Within DFT-LDA, Ir₃CuN [Pm3̄m, cubic] is found to have a cell volume per atom of 12.5 A^3/atom.